Relaxed structures from a DFT study of O on Si's site at the triple Shockley stacking fault (5,3) on (0001) in SiC (P63mc); 4H polytype

They can include metastable forms, forms that only their symmetry keeps from distorting, and reference structures, such as a clean host or a free molecule. Many lattices were held, and may come from another functional. Learned potentials proposed many of the starting structures, and made any amorphous part.

A periodic cell with the fault and a point defect at one site (144 C, 1 O and 143 Si atoms), relaxed in r2SCAN:
288
Lattice="9.2277 -5.3276 0 0 10.6552 0 -1.538 -0.8879 30.1988" pbc="T T T"
Si 4.614 -2.664 0.009
Si 7.69 -2.664 0.01
Si 0 0 0.009
Si 3.076 -0.001 0.009
Si 6.152 -0.001 0.009
Si 1.538 2.663 0.009
Si 4.614 2.663 0.009
Si 7.69 2.663 0.009
Si 0 5.327 0.009
Si 3.076 5.327 0.009
Si 6.152 5.327 0.009
Si 1.538 7.991 0.01
C 4.614 -2.665 1.901
C 7.69 -2.664 1.901
C 0.001 -0.001 1.901
C 3.076 -0.001 1.901
C 6.152 -0.001 1.901
C 1.538 2.663 1.901
C 4.614 2.663 1.901
C 7.69 2.663 1.901
C 0 5.327 1.901
C 3.076 5.327 1.901
C 6.152 5.327 1.901
C 1.539 7.991 1.902
Si 6.152 -3.552 2.526
Si 1.539 -0.889 2.526
Si 4.614 -0.889 2.525
Si 7.69 -0.889 2.526
Si 0.001 1.775 2.526
Si 3.076 1.775 2.525
Si 6.152 1.775 2.525
Si 1.538 4.439 2.525
Si 4.614 4.439 2.525
Si 7.69 4.439 2.526
Si 0 7.103 2.526
Si 3.076 7.102 2.526
C 6.152 -3.553 4.411
C 1.539 -0.889 4.412
C 4.615 -0.889 4.411
C 7.69 -0.889 4.411
C 0.001 1.775 4.411
C 3.076 1.775 4.411
C 6.152 1.775 4.411
C 1.539 4.439 4.411
C 4.614 4.439 4.411
C 7.69 4.439 4.411
C 0.001 7.102 4.411
C 3.076 7.102 4.412
Si 7.69 -4.441 5.043
Si 3.076 -1.777 5.043
Si 6.152 -1.777 5.043
Si 1.538 0.887 5.043
Si 4.614 0.887 5.042
Si 7.69 0.887 5.043
Si 0.001 3.551 5.043
Si 3.076 3.551 5.042
Si 6.152 3.551 5.043
Si 1.538 6.215 5.043
Si 4.614 6.215 5.043
Si 0.001 8.878 5.043
C 7.69 -4.441 6.935
C 3.076 -1.777 6.935
C 6.152 -1.777 6.935
C 1.538 0.886 6.935
C 4.614 0.887 6.934
C 7.69 0.886 6.935
C 0 3.55 6.935
C 3.076 3.55 6.934
C 6.152 3.55 6.934
C 1.538 6.214 6.935
C 4.614 6.214 6.935
C 0 8.878 6.935
Si 6.152 -3.553 7.56
Si 1.538 -0.89 7.56
Si 4.614 -0.889 7.559
Si 7.69 -0.889 7.56
Si 0 1.774 7.56
Si 3.076 1.775 7.559
Si 6.152 1.774 7.559
Si 1.538 4.438 7.559
Si 4.614 4.438 7.559
Si 7.69 4.438 7.56
Si 0 7.102 7.56
Si 3.076 7.102 7.56
C 6.151 -3.553 9.446
C 1.537 -0.89 9.446
C 4.613 -0.889 9.445
C 7.69 -0.89 9.446
C -0.001 1.774 9.446
C 3.075 1.774 9.445
C 6.151 1.774 9.445
C 1.538 4.438 9.445
C 4.613 4.439 9.445
C 7.689 4.438 9.446
C 0 7.102 9.446
C 3.075 7.103 9.446
Si 4.613 -2.664 10.073
Si 7.689 -2.665 10.074
Si -0.001 -0.002 10.073
Si 3.075 -0.002 10.072
Si 6.152 -0.002 10.072
Si 1.537 2.662 10.072
Si 4.613 2.662 10.071
Si 7.689 2.662 10.072
Si 0 5.326 10.073
Si 3.075 5.327 10.072
Si 6.151 5.326 10.072
Si 1.537 7.99 10.074
C 4.613 -2.664 11.96
C 7.688 -2.665 11.962
C -0.002 -0.002 11.961
C 3.074 -0.002 11.959
C 6.152 -0.002 11.958
C 1.536 2.662 11.959
C 4.612 2.662 11.957
C 7.688 2.662 11.958
C 0 5.326 11.96
C 3.075 5.327 11.958
C 6.15 5.326 11.958
C 1.536 7.99 11.962
Si 7.686 -4.442 12.587
Si 3.074 -1.777 12.587
Si 6.15 -1.776 12.588
Si 1.536 0.886 12.584
Si 4.613 0.886 12.582
Si 7.69 0.886 12.585
Si -0.001 3.55 12.587
Si 3.074 3.551 12.582
Si 6.15 3.55 12.584
Si 1.537 6.213 12.588
Si 4.613 6.216 12.585
Si -0.003 8.877 12.587
C 7.685 -4.442 14.475
C 3.073 -1.777 14.475
C 6.148 -1.774 14.477
C 1.536 0.887 14.471
C 4.614 0.887 14.467
C 7.691 0.885 14.471
C -0.002 3.549 14.475
C 6.148 3.55 14.469
C 3.075 3.552 14.467
C 1.538 6.211 14.477
C 4.613 6.218 14.47
C -0.005 8.876 14.474
Si 6.148 -3.551 15.103
Si 1.532 -0.89 15.096
Si 4.609 -0.885 15.101
Si 7.688 -0.888 15.102
Si -0.004 1.771 15.096
Si 3.079 1.777 15.086
Si 6.153 1.773 15.094
Si 1.538 4.434 15.101
Si 4.612 4.442 15.095
Si 7.683 4.436 15.101
Si -0.001 7.099 15.103
Si 3.075 7.102 15.102
C 6.147 -3.546 16.992
C 1.529 -0.888 16.982
C 4.604 -0.878 16.994
C 7.689 -0.888 16.99
C -0.005 1.768 16.981
C 3.088 1.783 16.972
C 6.156 1.77 16.973
C 1.541 4.426 16.994
C 4.611 4.447 16.973
C 7.68 4.434 16.989
C 0.002 7.097 16.992
C 3.075 7.103 16.99
Si 4.607 -2.652 17.621
Si 7.69 -2.663 17.617
Si -0.013 -0.007 17.615
Si 3.058 0.024 17.595
Si 6.15 0.006 17.619
Si 1.549 2.636 17.595
Si 4.628 2.672 17.619
Si 7.687 2.655 17.622
Si 0.006 5.316 17.621
Si 3.08 5.323 17.619
Si 6.143 5.33 17.622
Si 1.538 7.992 17.617
C 4.792 2.767 19.446
C 7.701 -2.659 19.511
C 4.592 -2.608 19.515
C -0.029 -0.017 19.51
C 6.157 0.009 19.513
C 2.975 0.102 19.499
C 1.575 2.526 19.498
C 7.716 2.647 19.516
C 0.037 5.281 19.516
C 3.086 5.328 19.513
C 6.15 5.359 19.516
C 1.548 7.999 19.512
O 2.796 1.613 19.989
Si 6.146 -3.52 20.139
Si 1.498 -0.883 20.146
Si 7.698 -0.89 20.14
Si 4.589 -0.803 20.147
Si -0.016 1.739 20.146
Si 6.159 1.778 20.146
Si 1.598 4.376 20.147
Si 4.62 4.445 20.146
Si 7.672 4.43 20.137
Si 0.024 7.083 20.139
Si 3.078 7.112 20.14
C 6.15 -3.542 22.025
C 1.53 -0.888 22.027
C 4.609 -0.874 22.026
C 7.694 -0.888 22.026
C -0.005 1.769 22.027
C 6.162 1.776 22.032
C 1.548 4.429 22.026
C 4.619 4.449 22.032
C 7.684 4.437 22.026
C 0.008 7.097 22.026
C 3.078 7.107 22.026
C 3.074 1.775 22.234
Si 6.152 -1.768 22.65
Si 1.544 6.212 22.65
Si 7.683 -4.441 22.653
Si 3.073 -1.771 22.652
Si 1.524 0.88 22.663
Si 4.631 0.891 22.657
Si 7.696 0.887 22.655
Si 0.003 3.547 22.651
Si 3.087 3.565 22.657
Si 6.15 3.551 22.657
Si 4.616 6.221 22.655
Si -0.005 8.875 22.653
C 7.687 -4.441 24.54
C 3.075 -1.773 24.538
C 6.152 -1.773 24.538
C 7.694 0.887 24.542
C 0.002 3.55 24.538
C 6.152 3.552 24.544
C 1.541 6.214 24.538
C 4.615 6.22 24.542
C -0.002 8.877 24.54
C 1.529 0.883 24.556
C 4.621 0.888 24.555
C 3.079 3.558 24.555
Si 4.614 -2.661 25.172
Si 7.69 -2.664 25.17
Si -0.007 -0.004 25.178
Si 3.076 0.002 25.174
Si 6.159 -0.001 25.178
Si 1.539 2.663 25.174
Si 4.615 2.665 25.178
Si 7.689 2.662 25.174
Si 0.003 5.326 25.172
Si 3.079 5.334 25.178
Si 6.15 5.328 25.174
Si 1.538 7.991 25.17
C 4.614 -2.662 27.064
C 7.69 -2.664 27.064
C -0.003 -0.002 27.069
C 3.076 0 27.067
C 6.155 -0.001 27.069
C 1.538 2.664 27.067
C 4.615 2.664 27.069
C 7.689 2.663 27.066
C 0.002 5.327 27.065
C 3.077 5.33 27.069
C 6.151 5.328 27.066
C 1.538 7.992 27.064
Si 7.689 -4.44 27.691
Si 3.076 -1.776 27.69
Si 6.153 -1.776 27.691
Si 1.537 0.888 27.69
Si 4.615 0.888 27.691
Si 7.692 0.888 27.691
Si 0 3.552 27.69
Si 3.076 3.552 27.691
Si 6.152 3.552 27.692
Si 1.538 6.216 27.691
Si 4.615 6.217 27.691
Si -0.001 8.878 27.691
C 7.69 -4.44 29.576
C 3.076 -1.777 29.576
C 6.152 -1.777 29.576
C 1.538 0.887 29.576
C 4.614 0.887 29.577
C 7.691 0.888 29.577
C 0 3.551 29.576
C 3.076 3.552 29.577
C 6.153 3.552 29.577
C 1.538 6.215 29.576
C 4.614 6.216 29.577
C 0 8.878 29.577

A periodic cell with the fault and a point defect at one site (144 C, 1 O and 143 Si atoms), relaxed in r2SCAN:
288
Lattice="9.2277 -5.3276 0 0 10.6552 0 -1.538 -0.8879 30.1988" pbc="T T T"
Si 4.612 -2.663 0.007
Si 7.69 -2.671 0.011
Si 0 0.007 0.008
Si 6.163 -0.007 0.004
Si 1.522 2.673 0.007
Si 7.687 2.665 0.006
Si 0.007 5.331 0.011
Si 3.07 5.324 0.008
Si 6.144 5.316 0.01
Si 1.543 8.004 0.01
C 1.361 2.766 1.836
C 4.602 -2.655 1.901
C 7.663 -2.68 1.905
C -0.006 0.009 1.902
C 6.18 -0.017 1.899
C 3.176 0.105 1.885
C 4.572 2.524 1.885
C 7.677 2.669 1.9
C 3.065 5.328 1.902
C 6.113 5.281 1.905
C 0.001 5.359 1.905
C 1.559 8.048 1.904
O 3.351 1.617 2.37
Si 6.127 -3.572 2.529
Si 4.653 -0.882 2.536
Si 7.707 -0.898 2.528
Si 1.562 -0.803 2.537
Si 6.166 1.739 2.536
Si -0.008 1.778 2.537
Si 1.533 4.446 2.537
Si 4.552 4.376 2.537
Si 7.68 4.438 2.53
Si 0.005 7.135 2.529
Si 3.072 7.112 2.53
C 6.143 -3.557 4.414
C 1.543 -0.873 4.416
C 4.62 -0.887 4.416
C 7.693 -0.89 4.416
C -0.011 1.777 4.422
C 6.154 1.77 4.416
C 1.531 4.449 4.422
C 4.603 4.428 4.415
C 7.684 4.44 4.415
C 0 7.114 4.414
C 3.072 7.108 4.416
C 3.075 1.776 4.629
Si 7.682 -4.439 5.049
Si 3.078 -1.77 5.047
Si 6.154 -1.779 5.048
Si 7.694 0.888 5.047
Si 6.148 3.547 5.047
Si 1.534 6.222 5.049
Si 4.607 6.212 5.044
Si 0 8.887 5.044
Si 1.52 0.892 5.054
Si 4.624 0.882 5.058
Si 0 3.552 5.052
Si 3.064 3.565 5.053
C 7.685 -4.44 6.941
C 3.076 -1.773 6.94
C 6.153 -1.778 6.94
C 7.692 0.888 6.94
C -0.001 3.552 6.945
C 6.15 3.55 6.94
C 1.536 6.22 6.941
C 4.612 6.214 6.938
C -0.001 8.882 6.938
C 1.527 0.886 6.957
C 4.624 0.882 6.956
C 3.072 3.562 6.956
Si 6.149 -3.553 7.565
Si 1.536 -0.888 7.569
Si 4.616 -0.89 7.571
Si 7.689 -0.888 7.567
Si -0.006 1.777 7.572
Si 3.075 1.777 7.561
Si 6.155 1.775 7.571
Si 1.534 4.445 7.571
Si 4.613 4.441 7.569
Si 7.688 4.44 7.565
Si 0 7.106 7.565
Si 3.075 7.105 7.565
C 6.151 -3.552 9.453
C 1.538 -0.889 9.455
C 4.614 -0.89 9.456
C 7.688 -0.887 9.453
C -0.002 1.777 9.457
C 3.076 1.776 9.452
C 6.153 1.777 9.456
C 1.536 4.442 9.457
C 4.615 4.44 9.455
C 7.69 4.44 9.452
C 0 7.105 9.453
C 3.076 7.104 9.452
Si 4.613 -2.665 10.081
Si 7.688 -2.663 10.081
Si 0 0 10.081
Si 3.076 0.001 10.08
Si 6.151 0 10.081
Si 1.538 2.664 10.08
Si 4.613 2.664 10.08
Si 7.69 2.665 10.081
Si -0.001 5.329 10.081
Si 3.076 5.328 10.08
Si 6.152 5.328 10.081
Si 1.538 7.991 10.08
C 4.614 -2.665 11.968
C 7.689 -2.664 11.968
C 0 0 11.968
C 3.076 0 11.967
C 6.152 0 11.968
C 1.538 2.664 11.967
C 4.614 2.664 11.967
C 7.69 2.664 11.968
C -0.001 5.328 11.968
C 3.076 5.327 11.968
C 6.153 5.327 11.968
C 1.538 7.991 11.968
Si 7.69 -4.44 12.594
Si 3.076 -1.776 12.594
Si 6.152 -1.776 12.594
Si 1.538 0.888 12.594
Si 4.614 0.888 12.594
Si 7.689 0.888 12.594
Si 0 3.551 12.593
Si 3.076 3.551 12.594
Si 6.152 3.551 12.594
Si 1.538 6.215 12.594
Si 4.614 6.215 12.594
Si 0 8.879 12.594
C 7.69 -4.44 14.481
C 3.076 -1.776 14.481
C 6.152 -1.777 14.481
C 1.538 0.887 14.481
C 4.614 0.887 14.481
C 7.69 0.887 14.481
C 0 3.551 14.48
C 3.076 3.552 14.481
C 6.152 3.551 14.481
C 1.538 6.215 14.481
C 4.614 6.215 14.481
C 0.001 8.879 14.481
Si 6.152 -3.553 15.107
Si 1.538 -0.889 15.107
Si 4.614 -0.889 15.107
Si 7.69 -0.889 15.107
Si 0 1.775 15.107
Si 3.076 1.775 15.106
Si 6.152 1.775 15.107
Si 1.538 4.439 15.107
Si 4.614 4.439 15.107
Si 7.69 4.439 15.106
Si 0 7.103 15.107
Si 3.076 7.103 15.106
C 6.152 -3.553 16.993
C 1.538 -0.889 16.993
C 4.614 -0.889 16.993
C 7.69 -0.889 16.993
C 0 1.775 16.993
C 3.076 1.775 16.993
C 6.152 1.775 16.993
C 1.538 4.439 16.993
C 4.614 4.439 16.993
C 7.69 4.439 16.993
C 0 7.103 16.993
C 3.076 7.103 16.993
Si 4.614 -2.665 17.624
Si 7.69 -2.665 17.624
Si 0 -0.001 17.624
Si 3.076 -0.001 17.624
Si 6.152 -0.001 17.623
Si 1.538 2.663 17.624
Si 4.614 2.663 17.623
Si 7.69 2.663 17.624
Si 0 5.327 17.624
Si 3.076 5.327 17.624
Si 6.152 5.327 17.624
Si 1.538 7.991 17.624
C 4.614 -2.664 19.516
C 7.69 -2.664 19.516
C 0 -0.001 19.516
C 3.076 -0.001 19.516
C 6.152 -0.001 19.515
C 1.538 2.663 19.516
C 4.614 2.663 19.516
C 7.69 2.663 19.516
C 0 5.327 19.516
C 3.076 5.327 19.516
C 6.152 5.327 19.516
C 1.538 7.991 19.516
Si 6.152 -3.552 20.14
Si 1.538 -0.889 20.14
Si 4.614 -0.889 20.14
Si 7.69 -0.888 20.14
Si 0 1.775 20.14
Si 3.076 1.775 20.14
Si 6.152 1.775 20.14
Si 1.538 4.439 20.14
Si 4.614 4.439 20.14
Si 7.69 4.439 20.14
Si 0 7.103 20.14
Si 3.076 7.103 20.14
C 6.151 -3.552 22.027
C 1.538 -0.889 22.026
C 4.614 -0.888 22.027
C 7.69 -0.888 22.026
C 0 1.776 22.026
C 3.076 1.776 22.027
C 6.152 1.775 22.026
C 1.538 4.439 22.027
C 4.614 4.439 22.027
C 7.69 4.439 22.027
C 0 7.103 22.027
C 3.076 7.103 22.027
Si 7.689 -4.44 22.652
Si 3.076 -1.777 22.653
Si 6.152 -1.776 22.653
Si 1.538 0.888 22.652
Si 4.614 0.888 22.653
Si 7.69 0.888 22.653
Si 0 3.552 22.652
Si 3.076 3.552 22.653
Si 6.152 3.551 22.653
Si 1.539 6.215 22.653
Si 4.614 6.215 22.653
Si 0 8.879 22.652
C 7.688 -4.44 24.538
C 3.076 -1.777 24.54
C 6.152 -1.776 24.539
C 1.537 0.888 24.537
C 4.614 0.887 24.54
C 7.689 0.889 24.54
C -0.001 3.553 24.538
C 3.076 3.552 24.539
C 6.152 3.551 24.54
C 1.538 6.216 24.54
C 4.612 6.215 24.54
C 0 8.878 24.539
Si 4.615 -2.665 25.171
Si 7.69 -2.664 25.169
Si -0.001 -0.001 25.167
Si 3.075 0 25.169
Si 6.153 -0.001 25.171
Si 1.538 2.665 25.167
Si 4.614 2.663 25.171
Si 7.69 2.664 25.172
Si 0 5.329 25.17
Si 3.075 5.327 25.172
Si 6.15 5.326 25.17
Si 1.538 7.991 25.171
C 4.616 -2.666 27.063
C 7.691 -2.665 27.059
C -0.003 0 27.056
C 3.075 0 27.061
C 6.154 -0.001 27.064
C 1.537 2.666 27.057
C 4.614 2.662 27.064
C 7.691 2.666 27.067
C 0 5.331 27.06
C 3.074 5.325 27.067
C 6.148 5.326 27.06
C 1.539 7.992 27.065
Si 7.686 -4.442 27.682
Si 3.08 -1.777 27.684
Si 6.156 -1.778 27.689
Si 1.532 0.891 27.673
Si 4.616 0.885 27.684
Si 7.692 0.89 27.691
Si 3.074 3.547 27.689
Si 0 3.555 27.682
Si 6.151 3.553 27.689
Si 1.537 6.216 27.689
Si 4.613 6.213 27.691
Si 0.002 8.883 27.689
C 7.683 -4.445 29.56
C 3.083 -1.775 29.568
C 6.16 -1.78 29.576
C 1.524 0.896 29.559
C 4.617 0.881 29.568
C 7.693 0.894 29.579
C 3.071 3.539 29.581
C 0.001 3.559 29.56
C 6.151 3.552 29.577
C 1.537 6.216 29.577
C 4.609 6.209 29.579
C 0.008 8.89 29.581
Si 1.554 -0.864 30.181
Si 3.063 1.749 30.181

A periodic cell with the fault and a point defect at one site (144 C, 1 O and 143 Si atoms), relaxed in r2SCAN:
288
Lattice="9.2277 -5.3276 0 0 10.6552 0 -1.538 -0.8879 30.1988" pbc="T T T"
Si 7.67 -2.677 0.006
Si 3.05 -0.023 0.005
Si 6.133 -0.012 0.015
Si 9.211 -0.009 0.009
Si 1.504 2.655 0.005
Si 7.663 2.655 0.013
Si 3.055 5.32 0.015
Si 6.129 5.312 0.013
Si 9.207 5.318 0.001
Si 1.515 7.984 0.006
Si 4.596 7.984 0.009
Si 4.549 2.628 0.073
C 3.068 -0.206 1.833
C 1.354 2.763 1.833
C 4.61 -2.682 1.901
C 7.663 -2.676 1.897
C -0.021 -0.01 1.893
C 6.146 -0.009 1.908
C 7.664 2.661 1.905
C -0.019 5.336 1.901
C 3.063 5.33 1.908
C 6.135 5.31 1.905
C 1.511 7.977 1.897
C 4.572 2.642 2.045
Si 6.14 -3.565 2.526
Si 1.518 -0.891 2.517
Si 4.615 -0.898 2.528
Si 7.686 -0.898 2.523
Si -0.014 1.763 2.517
Si 1.528 4.449 2.527
Si 7.676 4.434 2.525
Si -0.019 7.102 2.526
Si 3.063 7.109 2.522
Si 6.157 1.751 2.559
Si 4.593 4.46 2.559
O 3.332 1.926 2.749
C 3.183 1.84 4.339
C 6.167 -3.543 4.413
C 1.551 -0.877 4.397
C 4.63 -0.882 4.411
C 7.704 -0.883 4.411
C 0.014 1.785 4.397
C 6.188 1.779 4.43
C 7.699 4.447 4.41
C 1.549 4.453 4.411
C 4.633 4.472 4.43
C 0.013 7.115 4.413
C 3.086 7.116 4.411
Si 7.707 -4.433 5.04
Si 3.088 -1.763 5.035
Si 6.169 -1.769 5.042
Si 1.577 0.913 4.96
Si 4.663 0.889 5.035
Si 0.016 3.559 5.035
Si 3.099 3.597 5.035
Si 6.168 3.563 5.049
Si 1.551 6.23 5.042
Si 0.013 8.893 5.04
Si 7.717 0.891 5.051
Si 4.629 6.241 5.051
C 7.708 -4.43 6.931
C 3.091 -1.766 6.928
C 6.167 -1.766 6.934
C 1.575 0.911 6.882
C 4.629 0.899 6.926
C 7.708 0.896 6.94
C 0.014 3.562 6.928
C 3.091 3.562 6.926
C 6.167 3.562 6.938
C 1.553 6.227 6.934
C 4.629 6.23 6.94
C 0.016 8.893 6.931
Si 1.557 -0.869 7.538
Si 0.024 1.786 7.538
Si 3.095 1.789 7.548
Si 6.169 -3.541 7.56
Si 4.628 -0.88 7.555
Si 7.705 -0.88 7.56
Si 6.169 1.786 7.558
Si 1.55 4.45 7.555
Si 4.629 4.452 7.558
Si 7.706 4.451 7.559
Si 0.017 7.116 7.56
Si 3.089 7.116 7.56
C 6.166 -3.543 9.445
C 1.551 -0.873 9.431
C 4.626 -0.879 9.442
C 7.703 -0.88 9.445
C 0.018 1.782 9.431
C 3.089 1.785 9.437
C 6.164 1.783 9.444
C 1.55 4.449 9.441
C 4.625 4.449 9.444
C 7.702 4.448 9.444
C 0.013 7.114 9.445
C 3.088 7.114 9.445
Si 4.626 -2.655 10.071
Si 7.705 -2.657 10.067
Si 0.013 0.009 10.067
Si 3.088 0.01 10.067
Si 6.164 0.007 10.071
Si 1.551 2.672 10.067
Si 4.625 2.672 10.07
Si 7.701 2.672 10.072
Si 0.012 5.337 10.071
Si 3.087 5.337 10.071
Si 6.163 5.336 10.072
Si 1.55 8.004 10.067
C 4.623 -2.657 11.958
C 7.701 -2.658 11.956
C 0.009 0.007 11.955
C 3.084 0.007 11.955
C 6.16 0.006 11.958
C 1.547 2.67 11.955
C 4.622 2.67 11.957
C 7.698 2.67 11.959
C 0.009 5.335 11.958
C 3.084 5.335 11.958
C 6.16 5.334 11.959
C 1.546 8.001 11.956
Si 7.698 -4.434 12.585
Si 3.084 -1.769 12.585
Si 6.161 -1.77 12.585
Si 1.546 0.895 12.584
Si 4.621 0.894 12.585
Si 7.697 0.894 12.586
Si 0.009 3.558 12.585
Si 3.083 3.558 12.585
Si 6.159 3.558 12.586
Si 1.546 6.224 12.585
Si 4.621 6.222 12.586
Si 0.008 8.887 12.585
C 7.694 -4.435 14.473
C 3.08 -1.771 14.473
C 6.157 -1.772 14.472
C 1.542 0.892 14.472
C 4.618 0.892 14.473
C 7.694 0.892 14.473
C 0.005 3.556 14.472
C 3.08 3.556 14.473
C 6.156 3.556 14.473
C 1.542 6.221 14.472
C 4.618 6.22 14.473
C 0.004 8.884 14.473
Si 6.155 -3.548 15.1
Si 1.541 -0.884 15.1
Si 4.618 -0.884 15.1
Si 7.694 -0.884 15.1
Si 0.004 1.78 15.1
Si 3.079 1.78 15.1
Si 6.155 1.78 15.1
Si 1.541 4.444 15.1
Si 4.617 4.444 15.101
Si 7.693 4.444 15.1
Si 0.003 7.108 15.1
Si 3.079 7.108 15.1
C 6.152 -3.55 16.987
C 1.538 -0.886 16.987
C 4.614 -0.886 16.987
C 7.69 -0.886 16.987
C 0 1.778 16.987
C 3.075 1.778 16.987
C 6.151 1.778 16.987
C 1.537 4.442 16.987
C 4.613 4.442 16.988
C 7.689 4.442 16.987
C -0.001 7.106 16.987
C 3.075 7.106 16.987
Si 4.613 -2.662 17.62
Si 7.689 -2.662 17.62
Si -0.001 0.001 17.62
Si 3.075 0.001 17.62
Si 6.151 0.001 17.62
Si 1.537 2.665 17.62
Si 4.613 2.665 17.62
Si 7.688 2.665 17.62
Si -0.001 5.329 17.62
Si 3.075 5.329 17.62
Si 6.151 5.329 17.62
Si 1.537 7.993 17.62
C 4.609 -2.665 19.513
C 7.685 -2.665 19.513
C -0.005 -0.001 19.513
C 3.071 -0.001 19.512
C 6.147 -0.001 19.513
C 1.533 2.663 19.512
C 4.609 2.663 19.513
C 7.685 2.663 19.513
C -0.005 5.327 19.513
C 3.071 5.327 19.513
C 6.147 5.327 19.513
C 1.533 7.991 19.513
Si 6.146 -3.553 20.139
Si 1.532 -0.889 20.139
Si 4.608 -0.889 20.139
Si 7.684 -0.889 20.139
Si -0.006 1.774 20.139
Si 3.07 1.775 20.139
Si 6.146 1.774 20.139
Si 1.532 4.438 20.139
Si 4.608 4.438 20.139
Si 7.684 4.438 20.139
Si -0.006 7.102 20.139
Si 3.07 7.102 20.139
C 6.142 -3.555 22.027
C 1.528 -0.892 22.026
C 4.604 -0.891 22.026
C 7.68 -0.892 22.026
C -0.01 1.772 22.026
C 3.067 1.772 22.026
C 6.142 1.772 22.026
C 1.529 4.436 22.026
C 4.604 4.436 22.026
C 7.68 4.436 22.026
C -0.01 7.099 22.027
C 3.066 7.1 22.026
Si 7.679 -4.444 22.653
Si 3.066 -1.779 22.654
Si 6.141 -1.779 22.654
Si 1.528 0.884 22.653
Si 4.603 0.884 22.655
Si 7.679 0.883 22.654
Si -0.01 3.547 22.654
Si 3.066 3.547 22.655
Si 6.14 3.547 22.654
Si 1.528 6.211 22.654
Si 4.603 6.211 22.654
Si -0.01 8.875 22.653
C 7.675 -4.446 24.54
C 3.062 -1.781 24.541
C 6.137 -1.781 24.541
C 1.524 0.882 24.54
C 4.599 0.882 24.542
C 7.674 0.881 24.541
C -0.013 3.546 24.541
C 3.062 3.544 24.542
C 6.136 3.544 24.54
C 1.525 6.208 24.541
C 4.598 6.208 24.541
C -0.014 8.873 24.54
Si 4.6 -2.672 25.172
Si 7.675 -2.67 25.172
Si -0.014 -0.006 25.171
Si 3.061 -0.006 25.175
Si 6.134 -0.005 25.178
Si 1.524 2.657 25.175
Si 4.598 2.656 25.177
Si 7.674 2.657 25.171
Si -0.015 5.322 25.172
Si 3.061 5.318 25.178
Si 6.136 5.32 25.171
Si 1.524 7.984 25.172
C 4.598 -2.675 27.063
C 7.672 -2.671 27.064
C -0.017 -0.008 27.063
C 3.056 -0.008 27.069
C 6.126 -0.006 27.075
C 1.52 2.654 27.069
C 4.593 2.654 27.073
C 7.669 2.655 27.061
C -0.02 5.322 27.063
C 3.056 5.312 27.075
C 6.132 5.317 27.061
C 1.521 7.983 27.064
Si 7.669 -4.45 27.684
Si 3.061 -1.786 27.688
Si 6.133 -1.785 27.692
Si 1.518 0.879 27.693
Si 4.586 0.882 27.709
Si 7.668 0.881 27.691
Si -0.018 3.547 27.688
Si 3.055 3.533 27.709
Si 6.132 3.542 27.691
Si 1.519 6.207 27.692
Si 4.595 6.204 27.691
Si -0.021 8.87 27.683
C 7.663 -4.456 29.562
C 3.064 -1.786 29.567
C 6.133 -1.787 29.578
C 1.504 0.87 29.594
C 4.573 0.883 29.61
C 7.664 0.879 29.576
C -0.016 3.549 29.567
C 3.05 3.522 29.61
C 6.128 3.54 29.577
C 1.518 6.208 29.578
C 4.592 6.2 29.576
C -0.029 8.867 29.562
